Task: estimate the LDA result for tetragonal Cd3PtBa (space group I4mm, tetragonal) (at the lattice parameters of BaPtIn3).
Answer: density of states within about 0.2 eV of the Fermi level 0.512 states/eV per atom

Task: estimate the GFN1-xTB (tight binding) result for orthorhombic B3N2P (space group Imm2, orthorhombic) ((100)-plane biaxial strain: -1.5%, cell clamped out of plane).
Answer: energy relative to the unstrained cell 8.425 meV/atom and mean in-plane stress, positive in tension -11.92 GPa

Q: What does SevenNet-0 (machine-learned potential) give for monoclinic ordered Ga0.4Al0.6As (space group Cm, monoclinic) (under uniaxial strain of -1.6% in the [100] direction)?
A: The lowest optical phonon at the zone centre (negative if imaginary) is 74.55 cm⁻¹.

Task: estimate the HSE06 result for rhombohedral Al4C3 (space group R-3m) (-3% biaxial strain in the (10-10) plane).
Answer: calculated band gap 1.80 eV
In experiments on unstrained Al4C3 (R-3m), the band gap is 2.0 eV (approximate value).

Q: What does PET-MAD-S 1.6 (machine-learned potential) give for monoclinic Al5P2SbAs2 (space group C2, monoclinic)?
A: The bulk modulus is 67 GPa.

Task: estimate the GLLB-SC result for rhombohedral ordered Mg0.5Zn0.5Te (space group R3m, rhombohedral) (biaxially strained by +1.5% in the (0001) plane).
Answer: calculated smallest direct gap 2.014 eV

Q: What does optB88-vdW give for tetragonal Cu3AuNi2 (space group P4/mmm, tetragonal)?
A: The volume is 12.5 Å³ per atom.

Task: estimate the MACE-MPA-0 (machine-learned potential) result for hexagonal Al3Cu2PtZr3 (space group P-62m, hexagonal).
Answer: bulk modulus 115 GPa